Formula, Symmetry, Method, Result
monoclinic NaSr2ReO6, "P2_1/c, #14", r2SCAN, calculated smallest direct gap 2.70 eV
monoclinic La2SnO5, "C2/c, #15", r²SCAN+rVV10, E_form -3.1 eV atom⁻¹
cubic Ni4Si7C, "P-43m, #215", r2SCAN, average volume per atom 12 Å^3/atom
monoclinic HfTi4N, "C2/c, #15", r2SCAN, E_form -0.7 eV atom⁻¹